First-principles data

Compound	Space group	Theory	Result
Sr3Ru4Sn4 intermetallic	I-43m, #217	r2SCAN	strontium 4d density of states at the Fermi energy per eV per strontium atom 0.33; ruthenium 4d density of states at the Fermi energy per eV per ruthenium atom 1.09; tin 5s density of states at the Fermi energy per eV per tin atom 0.041; tin 5p density of states at the Fermi energy per eV per tin atom 0.35
YCu	Pm-3m	r2SCAN	yttrium 4d density of states at the Fermi energy per eV per yttrium atom 0.70; copper 3d density of states at the Fermi energy per eV per copper atom 0.090
strontium nickel silver arsenide (Sr2NiAgAs2)	P-6m2, #187	r2SCAN	strontium 4d density of states at the Fermi energy per eV per strontium atom 0.17; nickel 3d density of states at the Fermi energy per eV per nickel atom 1.69; silver 4d density of states at the Fermi energy per eV per silver atom 0.067; arsenic 4s density of states at the Fermi energy per eV per arsenic atom 0.010; arsenic 4p density of states at the Fermi energy per eV per arsenic atom 0.40
magnesium nickel rhodium nitride (MgNiRh2N)	P4/mmm, #123	r2SCAN	nickel 3d density of states at the Fermi energy per eV per nickel atom 0.65; rhodium 4d density of states at the Fermi energy per eV per rhodium atom 0.82; nitrogen 2p density of states at the Fermi energy per eV per nitrogen atom 0.52
yttrium iron iridium phosphide (Y2FeIr3P4)	P-4m2, #115	r2SCAN	yttrium 4d density of states at the Fermi energy per eV per yttrium atom 0.50; iron 3d density of states at the Fermi energy per eV per iron atom 1.51; iridium 5d density of states at the Fermi energy per eV per iridium atom 0.33; phosphorus 3p density of states at the Fermi energy per eV per phosphorus atom 0.18
Mg5Pt6Ga	Immm	r2SCAN	platinum 5d density of states at the Fermi energy per eV per platinum atom 0.11; gallium 4s density of states at the Fermi energy per eV per gallium atom 0.083; gallium 4p density of states at the Fermi energy per eV per gallium atom 0.30
SrPdGa4 intermetallic	Pmma, #51	r2SCAN	strontium 4d density of states at the Fermi energy per eV per strontium atom 0.20; palladium 4d density of states at the Fermi energy per eV per palladium atom 0.18; gallium 4s density of states at the Fermi energy per eV per gallium atom 0.097; gallium 4p density of states at the Fermi energy per eV per gallium atom 0.21
Pt5Cu2Ga intermetallic	Pbam, #55	r2SCAN	platinum 5d density of states at the Fermi energy per eV per platinum atom 0.59; copper 3d density of states at the Fermi energy per eV per copper atom 0.30; gallium 4s density of states at the Fermi energy per eV per gallium atom 0.068; gallium 4p density of states at the Fermi energy per eV per gallium atom 0.27
Ta5W4Cr intermetallic	P4/mmm, #123	r2SCAN	tantalum 5d density of states at the Fermi energy per eV per tantalum atom 0.48; tungsten 5d density of states at the Fermi energy per eV per tungsten atom 0.71; chromium 3d density of states at the Fermi energy per eV per chromium atom 1.12
La3YS4	Cmmm	r2SCAN	lanthanum 5d density of states at the Fermi energy per eV per lanthanum atom 0.82; lanthanum 4f density of states at the Fermi energy per eV per lanthanum atom 0.21; yttrium 4d density of states at the Fermi energy per eV per yttrium atom 0.70; sulfur 3p density of states at the Fermi energy per eV per sulfur atom 0.065
HfZr6Rh2 intermetallic	C2/m, #12	r2SCAN	hafnium 5d density of states at the Fermi energy per eV per hafnium atom 0.60; zirconium 4d density of states at the Fermi energy per eV per zirconium atom 0.92; rhodium 4d density of states at the Fermi energy per eV per rhodium atom 0.32
gadolinium manganese copper phosphide (Gd2Mn3Cu9P7)	P-6, #174	r2SCAN	gadolinium 5d density of states at the Fermi energy per eV per gadolinium atom 0.14; gadolinium 4f density of states at the Fermi energy per eV per gadolinium atom 0.024; manganese 3d density of states at the Fermi energy per eV per manganese atom 0.10; copper 3d density of states at the Fermi energy per eV per copper atom 0.034; phosphorus 3p density of states at the Fermi energy per eV per phosphorus atom 0.092
titanium tantalum germanide (Ti4TaGe3)	I4/mcm, #140	r2SCAN	titanium 3d density of states at the Fermi energy per eV per titanium atom 0.95; tantalum 5d density of states at the Fermi energy per eV per tantalum atom 0.91; germanium 4s density of states at the Fermi energy per eV per germanium atom 0.007; germanium 4p density of states at the Fermi energy per eV per germanium atom 0.097
SrCuZnAl intermetallic	R3m, #160	r2SCAN	strontium 4d density of states at the Fermi energy per eV per strontium atom 0.58; copper 3d density of states at the Fermi energy per eV per copper atom 0.067; zinc 3d density of states at the Fermi energy per eV per zinc atom 0.010; aluminum 3p density of states at the Fermi energy per eV per aluminum atom 0.42
indium tin selenide (In3SnSe6)	P2_1/m, #11	r2SCAN+rVV10	indium 5s density of states at the Fermi energy per eV per indium atom 0.010; indium 5p density of states at the Fermi energy per eV per indium atom 0.016; tin 5s density of states at the Fermi energy per eV per tin atom 0.20; tin 5p density of states at the Fermi energy per eV per tin atom 0.069; selenium 4p density of states at the Fermi energy per eV per selenium atom 0.13
bismuth antimonide (BiSb)	R3m, #160	r2SCAN+rVV10	bismuth 6s density of states at the Fermi energy per eV per bismuth atom 0.004; bismuth 6p density of states at the Fermi energy per eV per bismuth atom 0.009; antimony 5s density of states at the Fermi energy per eV per antimony atom 0.002; antimony 5p density of states at the Fermi energy per eV per antimony atom 0.027
potassium plutonium zirconium sulfide (K3Pu2ZrS6)	C2/m, #12	r2SCAN+rVV10	plutonium 6d density of states at the Fermi energy per eV per plutonium atom 0.20; plutonium 5f density of states at the Fermi energy per eV per plutonium atom 1.43; zirconium 4d density of states at the Fermi energy per eV per zirconium atom 0.92; sulfur 3p density of states at the Fermi energy per eV per sulfur atom 0.038
Rh4PtZn2Ga intermetallic	P4/mmm, #123	r2SCAN	rhodium 4d density of states at the Fermi energy per eV per rhodium atom 1.24; platinum 5d density of states at the Fermi energy per eV per platinum atom 1.40; zinc 3d density of states at the Fermi energy per eV per zinc atom 0.020; gallium 4s density of states at the Fermi energy per eV per gallium atom 0.093; gallium 4p density of states at the Fermi energy per eV per gallium atom 0.12
Ba2Pd3ZnSn4 intermetallic	P-4m2, #115	r2SCAN	barium 5d density of states at the Fermi energy per eV per barium atom 0.51; palladium 4d density of states at the Fermi energy per eV per palladium atom 0.25; zinc 3d density of states at the Fermi energy per eV per zinc atom 0.011; tin 5s density of states at the Fermi energy per eV per tin atom 0.049; tin 5p density of states at the Fermi energy per eV per tin atom 0.58
zirconium copper nitride (Zr4CuN2)	Cmcm, #63	r2SCAN	zirconium 4d density of states at the Fermi energy per eV per zirconium atom 0.54; copper 3d density of states at the Fermi energy per eV per copper atom 0.14; nitrogen 2p density of states at the Fermi energy per eV per nitrogen atom 0.085
Fe2Ni	C2/m	r2SCAN	iron 3d density of states at the Fermi energy per eV per iron atom 0.54; nickel 3d density of states at the Fermi energy per eV per nickel atom 0.99
V3Mo3Al2 intermetallic	R32, #155	r2SCAN	vanadium 3d density of states at the Fermi energy per eV per vanadium atom 1.06; molybdenum 4d density of states at the Fermi energy per eV per molybdenum atom 0.48; aluminum 3p density of states at the Fermi energy per eV per aluminum atom 0.15
Ra2EuUO6	P21/c	r2SCAN	radium 6d density of states at the Fermi energy per eV per radium atom 0.026; europium 5d density of states at the Fermi energy per eV per europium atom 0.002; europium 4f density of states at the Fermi energy per eV per europium atom 4.81; uranium 6d density of states at the Fermi energy per eV per uranium atom 0.011; uranium 5f density of states at the Fermi energy per eV per uranium atom 5.66; oxygen 2p density of states at the Fermi energy per eV per oxygen atom 0.037
MgAu3Zn2 intermetallic	P4/mmm, #123	r2SCAN	gold 5d density of states at the Fermi energy per eV per gold atom 0.049; zinc 3d density of states at the Fermi energy per eV per zinc atom 0.004